AlN(10-10) with Al-OH and N-H surface groups, one on each top Al and N atom, reaction O-H* + SiMe3(NMe2) → O-SiMe3* + HNMe2 (first ligand exchange), surface cell area 0.93 nm² / r²SCAN+rVV10 (remark: this method missed its lab check on barriers) / activation barrier (from the adsorbed state) 0.97 eV / transition-state energy (relative to the separated reactants) 0.22 eV / reverse barrier (from the adsorbed products) 1.47 eV / overall barrier (largest rise from any state to a later one, desorption included) 0.97 eV
a-Si2N2O surface with 1.7 NH2 nm⁻², 3.4 OH nm⁻² and 3.4 NH nm⁻², reaction NH2* + BuSH → SBu* + NH3 (BuSH = butanethiol), 1.18 nm² surface unit cell / HSE06-D3(BJ)//r²SCAN+rVV10 (remark: r2SCAN+rVV10 missed its lab check on barriers; its edge-sharing tetrahedra may be unusually reactive; one patch of a glass that a learned potential made; the slab has a lower form) / activation barrier (from the adsorbed state) 1.12 eV / transition-state energy (relative to the separated reactants) 0.31 eV
uncovered Ir(111) surface, reaction Ti(NMe2)3* → Ti(NMe2)2* + NMe2* (further dissociation; following Ti(NMe2)4 → Ti(NMe2)3* + NMe2*; the grafted Ti is bonded to three Ir of the surface), surface cell area 1.02 nm² / RPBE//r²SCAN+rVV10 (remark: not checked against measurements) / activation barrier 0.81 eV / reverse barrier 0.24 eV
Ge(100)-(2×1), with one H on each dimer atom, etch step (*Ge)2(*GeH)GeH + HF(g) + H2O(g) → (*Ge)(*GeH)GeHF + *GeH + H2O(g) (HF breaking the Ge-Ge back bond, with H2O as the proton's relay), 1.28 nm² cell / r²SCAN+rVV10 (remark: this method missed its lab check on barriers) / activation barrier (from the adsorbed state) 1.82 eV / transition-state energy (relative to the separated reactants) 0.97 eV / reverse barrier (from the adsorbed products) 1.08 eV
otherwise bare GaP(001)(2×4) mixed-dimer surface, reaction H* + H* → H2(g) (recombinative desorption) at the two atoms of one dimer (Ga-H and P-H), surface cell area 2.36 nm² / RPBE//r²SCAN+rVV10 (remark: r2SCAN+rVV10 missed its lab check on barriers; a higher saddle may lie on the way; the surface rearranged as it relaxed) / activation barrier 1.35 eV / reverse barrier (from the adsorbed products) 1.03 eV
α-cristobalite SiO2(101) with single silanols (one OH per surface Si) at 4.9 per nm², reaction O-WF5* + H2O2 → O-WF4(OOH)* + HF (co-reactant's ligand exchange; following O-H* + WF6 → O-WF5* + HF; the grafted W is bonded to one O of the surface), surface cell area 1.63 nm² / rev-vdW-DF2//r²SCAN+rVV10 (remark: r2SCAN+rVV10 missed its lab check on barriers; a lower path may exist) / activation barrier (from the adsorbed state) 0.90 eV / transition-state energy (relative to the separated reactants) 0.19 eV / reverse barrier (from the adsorbed products) 0.01 eV / overall barrier (largest rise from any state to a later one, desorption included) 0.99 eV
Si(110), with one H on each top Si atom, etch step (*Si)(*SiH)2Si(OH) + H2O(g) + NH3(g) → (*Si)(*SiH)Si(OH)2 + *SiH2 + NH3(g) (H2O breaking the Si-Si chain bond, with NH3 as the proton's relay), 1.25 nm² cell / HSE06-D3(BJ)//r²SCAN+rVV10 (remark: r2SCAN+rVV10 missed its lab check on barriers) / activation barrier (from the adsorbed state) 2.45 eV / transition-state energy (relative to the separated reactants) 1.53 eV / reverse barrier (from the adsorbed products) 1.71 eV
TiN(111), with a full layer of O in the places of the next N, and H on one O in three, reaction O-H* + HfCl4 → O-HfCl3* + HCl (first ligand exchange), surface cell area 0.93 nm² / rev-vdW-DF2//r²SCAN+rVV10 (remark: r2SCAN+rVV10 missed its lab check on barriers; a higher saddle may lie on the way) / activation barrier (from the adsorbed state) 0.72 eV / transition-state energy (relative to the separated reactants) -0.42 eV / reverse barrier (from the adsorbed products) 1.00 eV / overall barrier (largest rise from any state to a later one, desorption included) 0.72 eV
otherwise clean GaN(11-20), reaction NH3(g) + H* → NH2* + H2(g) (exchange with a surface group; the molecule's H atom bonds to the surface group's H atom, and the rest of the molecule stays on the surface) at a surface Ga atom, 1.14 nm² cell / rev-vdW-DF2//r²SCAN+rVV10 (remark: not checked against measurements; a higher saddle may lie on the way; the barrier may be largely the molecule's release from another site; the saddle covers only a later part of the step) / activation barrier (from the adsorbed state) 1.64 eV / transition-state energy (relative to the separated reactants) -0.12 eV / reverse barrier (from the adsorbed products) 0.03 eV / overall barrier (largest rise from any state to a later one, desorption included) 1.64 eV
clean Si0.75Ge0.25(001)-(2×1) surface of a layer commensurate with the silicon lattice (−1.0% in-plane strain), reaction SiH4(g) → SiH3* + H* (dissociative adsorption) at the two atoms of one dimer (bare Si and bare Si), surface cell area 2.36 nm² / HSE06-D3(BJ)//r²SCAN+rVV10 (remark: r2SCAN+rVV10 missed its lab check on barriers; one random arrangement of the alloy) / activation barrier (from the adsorbed state) 0.37 eV / transition-state energy (relative to the separated reactants) -0.18 eV / reverse barrier 2.09 eV
OH-terminated α-Al2O3(0001) with a bridging-OH coverage of 15.3 per nm², reaction O-H* + WCl5 → O-WCl4* + HCl (first ligand exchange), surface cell area 1.37 nm² / RPBE//r²SCAN+rVV10 (remark: r2SCAN+rVV10 missed its lab check on barriers; the saddle covers only part of the step) / activation barrier (from the adsorbed state) 0.13 eV / transition-state energy (relative to the separated reactants) -0.02 eV / overall barrier (largest rise from any state to a later one, desorption included) 0.20 eV
a-Si3N4 surface bearing 4.3 NH2 groups and 4.3 NH groups per nm², reaction C2H3O2* + H* → CH4 + CO2* at a full inhibitor layer of acetic acid (bound by AcOH + NH2* → C2H3O2* + NH3; 4.3 per nm²), 1.16 nm² surface unit cell / r²SCAN+rVV10 (remark: this method missed its lab check on layers' densities and losses; its edge-sharing tetrahedra may be unusually reactive; one patch of a glass that a learned potential made; the slab has a lower form) / activation barrier 3.80 eV / reaction energy (to the adsorbed products) 0.31 eV / reaction energy (to the separated products) 0.43 eV / desorption energy of the gaseous product 0.12 eV
H-covered diamond(001)-2×1, reaction H* + H* → H2(g) (recombinative desorption) at the two atoms of one dimer (C-H and C-H), surface cell area 1.01 nm² / HSE06-D3(BJ)//r²SCAN+rVV10 (remark: r2SCAN+rVV10 missed its lab check on barriers; a spin crossing wasn't calculated; its electronic state is in doubt; the saddle may be that of another motion) / activation barrier 4.63 eV / reverse barrier (from the adsorbed products) 0.73 eV / overall barrier (largest rise from any state to a later one, desorption included) 4.70 eV
pristine rutile TiO2(110), etch step CH3Cl(g) → CH3 (on 1 O) + Cl (on 1 Ti) (CH3Cl breaking its C-Cl bond), surface unit cell of 1.15 nm² / HSE06-D3(BJ)//r²SCAN+rVV10 (remark: not checked against measurements; sensitive to the slab's thickness) / activation barrier (from the adsorbed state) 1.87 eV / transition-state energy (relative to the separated reactants) 1.14 eV / reverse barrier 2.57 eV / overall barrier (largest rise from any state to a later one) 1.87 eV
dimerized (100) face of Si0.5Ge0.5 (2×1 reconstruction, every dimer atom singly Cl-terminated), reaction Si2H6 → SiH2(SiH3)* + H* (opening one of the surface's Si-Ge bonds), 1.22 nm² surface unit cell / r²SCAN+rVV10 (remark: this method missed its lab check on barriers; a lower path may exist; a lower, reacted state exists; one random arrangement of the alloy) / activation barrier (from the adsorbed state) 1.91 eV
amorphous WO3 slab with a surface OH density of 4.1 per nm², modeling the native oxide on tungsten, reaction Ru(PhEt)(Et-chd) → C16H21Ru* + H* (by C-H scission; Ru(PhEt)(Et-chd) = (1-ethyl-1,4-cyclohexadiene)(ethylbenzene)ruthenium), 1.46 nm² surface unit cell / rev-vdW-DF2//r²SCAN+rVV10 (remark: r2SCAN+rVV10 missed its lab check on barriers; a lower path may exist; an electron probably moves on adsorption; crowded by its periodic images; may be too low, as electrons probably enter the slab's coarsely sampled conduction band; one patch of a glass that a learned potential made; the adsorbed molecule is an ion; the path was followed in a higher electronic state) / activation barrier (from the adsorbed state) 1.34 eV
hydroxylated rutile SnO2(110), with 4.7 terminal OH and 4.7 bridging OH per nm², reaction O-H* + SiMe3(NMe2) → O-SiMe3* + HNMe2 (SiMe3(NMe2) = (dimethylamino)trimethylsilane), 1.29 nm² surface unit cell / r²SCAN+rVV10 (remark: this method missed its lab check on barriers; a lower path may exist; a lower, reacted state exists; sensitive to the slab's thickness) / activation barrier (from the adsorbed state) 0.72 eV
bare Cu(111), reaction Ru(EtCp)2 → Ru(EtCp)* + EtCp* (Ru(EtCp)2 = bis(ethylcyclopentadienyl)ruthenium) at a full inhibitor layer of CF3COOH (bound by CF3COOH → C2O2F3* + ½ H2; 6.1 per nm²), less one molecule per cell,, 1.48 nm² cell / optB88-vdW//r²SCAN+rVV10 (remark: not checked against measurements; a surface atom is drawn up, over an unknown barrier; from a constrained structure, not a true saddle; the adsorbed precursor is ionized, so this holds only at about one per cell; the inhibitors move aside, over an unknown barrier) / activation barrier (from the adsorbed state) 4.09 eV
bare Mo(110), reaction Ru(EtCp)(dmpd) → C14H19Ru* + H* (by C-H scission; Ru(EtCp)(dmpd) = (2,4-dimethylpentadienyl)(ethylcyclopentadienyl)ruthenium), 1.12 nm² cell / optB88-vdW//r²SCAN+rVV10 (remark: r2SCAN+rVV10 missed its lab check on barriers; a lower path may exist; crowded by its periodic images; the adsorbed molecule has a nearly broken bond) / activation barrier (from the adsorbed state) 0.88 eV
fluorinated β-Ga2O3(010), θ(F) = 11.6 nm⁻², ligand transfer F* + SiCl4 → Cl* + SiFCl3, which hands Cl to a top Ga atom (originally bonded to 3 F and 2 O; already with 1 Cl in place of as many F), surface unit cell of 1.37 nm² / HSE06-D3(BJ)//r²SCAN+rVV10 (remark: r2SCAN+rVV10 missed its lab check on barriers; a lower path may exist; the surface is metastable, as it has a lower form) / activation barrier (from the adsorbed state) 1.34 eV / transition-state energy (relative to the separated reactants) 0.70 eV / reverse barrier (from the adsorbed products) 1.90 eV / overall barrier (largest rise from any state to a later one, desorption included) 1.34 eV
uncovered W(110) surface, reaction AlMe2* → AlMe* + Me* (further dissociation; following AlMe3 → AlMe2* + Me*; the grafted Al is bonded to four W of the surface), surface cell area 1.13 nm² / r²SCAN+rVV10 (remark: not checked against measurements) / activation barrier (from the start of the path) 0.00 eV / reverse barrier 0.35 eV
amorphous HfO2 with 6.7 OH/nm², reaction EtI → I* + C2H5* (EtI = iodoethane), 1.19 nm² surface unit cell / HSE06-D3(BJ)//r²SCAN+rVV10 (remark: r2SCAN+rVV10 missed its lab check on barriers; one patch of a glass that a learned potential made) / activation barrier (from the adsorbed state) 1.27 eV / transition-state energy (relative to the separated reactants) 0.24 eV
bare Pt(111), etch step ClF3(g) → ClF (on 1 Pt) + 2 F (each on 1 Pt) (ClF3 breaking its Cl-F bond), 1.07 nm² cell / r²SCAN+rVV10 (remark: not checked against measurements; no saddle was found) / activation barrier (from the start of the path) 0.00 eV
a-MoO3 surface (4.1 OH nm⁻²) representing the native oxide of molybdenum, reaction MoOCl4 → MoOCl3* + Cl*, 1.46 nm² surface unit cell / rev-vdW-DF2//r²SCAN+rVV10 (remark: r2SCAN+rVV10 missed its lab check on barriers; from a constrained structure, not a true saddle; one patch of a glass that a learned potential made) / activation barrier (from the adsorbed state) 0.58 eV / transition-state energy (relative to the separated reactants) -0.20 eV
H-precovered Si(001)-(2×1), reaction site excepted, with one P atom in the subsurface directly under the site, reaction Ge2H6(g) → GeH3* + GeH3* (dissociative adsorption) at the two atoms of one dimer (bare Si and bare Si), surface cell area 2.36 nm² / r²SCAN+rVV10 (remark: this method missed its lab check on barriers; a lower path may exist) / activation barrier (from the adsorbed state) 0.63 eV / transition-state energy (relative to the separated reactants) 0.21 eV / reverse barrier 1.91 eV / overall barrier (largest rise from any state to a later one) 0.63 eV
phosphosilicate glass with one P to eight Si (modelled as Si32P4O74), reaction P=O + NH3 → P(NH2)-OH of one molecule with one P=O bond, at one 1.46 Å bond picked as typical, with the attacked P bonded to O at 1.46, O at 1.55, O at 1.57 and O at 1.57 Å, and the double bond's O to 1 P / rev-vdW-DF2 on r²SCAN+rVV10 geometries (remark: barely checked against measurements; the glass is a bond-switching model; other bonds change too; probably about 0.2 eV too low, to judge by coupled cluster on molecules; includes the molecule's move from another atom, where it may react more easily) / activation barrier (from the molecule's lowest state beside the bond) 1.90 eV
amorphous InGaZnO4 with 6.9 OH/nm², reaction O-AlMe(OiPr)* + H2O → O-Al(OH)(OiPr)* + CH4 (co-reactant's ligand exchange; following O-H* + AlMe2(OiPr) → O-AlMe(OiPr)* + CH4; the grafted Al is bonded to two O of the surface), surface cell area 1.16 nm² / HSE06-D3(BJ)//r²SCAN+rVV10 (remark: r2SCAN+rVV10 missed its lab check on barriers; one patch of a glass that a learned potential made) / activation barrier (from the adsorbed state) 1.35 eV / transition-state energy (relative to the separated reactants) 0.50 eV / reverse barrier (from the adsorbed products) 2.00 eV
Cu2O(100) with a bridging OH density of 5.6 nm⁻², as a model of the native oxide on Cu, reaction RuCpEt(CO)2 → C9H9O2Ru* + H* (by C-H scission; RuCpEt(CO)2 = dicarbonyl(cyclopentadienyl)(ethyl)ruthenium), 1.43 nm² surface unit cell / rev-vdW-DF2//r²SCAN+rVV10 (remark: r2SCAN+rVV10 missed its lab check on barriers) / activation barrier (from the adsorbed state) 1.42 eV / transition-state energy (relative to the separated reactants) 0.76 eV
a-SiO2 (1 OH per 6 Si, Si36O75H6 supercell), reaction Si-O + H2 → Si-H + H-O of one molecule with one Si-O bond, for the bond with the lowest-energy transition state found / PBE0-D3(BJ) on r²SCAN+rVV10 geometries (remark: barely checked against measurements; the glass is a bond-switching model; probably about 0.2 eV too low, to judge by coupled cluster on molecules) / activation barrier (from the molecule's lowest state beside the bond) 2.12 eV
fluorinated rutile GeO2(110), with 5.6 terminal F and 5.6 bridging F per nm², etch step *GeF2 + HF(g) → *GeF2-F + H (on 1 O) (HF splitting its H-F bond), at a site with one Ge that starts bonded to O at 1.84, O at 1.84, O at 1.86, O at 1.86, F at 1.92 and F at 1.92 Å, 1.07 nm² cell / HSE06-D3(BJ)//r²SCAN+rVV10 (remark: not checked against measurements; other bonds change too; sensitive to the slab's thickness) / activation barrier (from the adsorbed state) 2.04 eV / transition-state energy (relative to the separated reactants) 1.76 eV
otherwise clean (2×1)-Si(001) with a lone C atom right below the active site, reaction H* + H* → H2(g) (recombinative desorption) at the two atoms of one dimer (Si-H and Si-H), surface cell area 2.36 nm² / r²SCAN+rVV10 (remark: this method missed its lab check on barriers; a lower path may exist) / activation barrier 2.62 eV / reverse barrier (from the adsorbed products) 0.44 eV
otherwise clean Si(001)-2×1 with one As atom at the nearest like top-layer site not bonded to the site, reaction Cl* + H* → HCl(g) (recombinative desorption) at neighbouring atoms of two dimers in one row (Si-Cl and Si-H), surface cell area 2.36 nm² / RPBE//r²SCAN+rVV10 (remark: r2SCAN+rVV10 missed its lab check on barriers; a lower path may exist; no saddle was found) / activation barrier 2.12 eV